Computed values

## TiZr2TaSi4 in Pmm2, +2.4% uniaxial strain along [010]
LAK results
density of states N(E) averaged over approximately EF ± 0.2 eV: 0.475 states/eV per atom

## SnHg2S3 in Immm
DFT-PBEsol results
enthalpy of formation: -0.22 eV atom⁻¹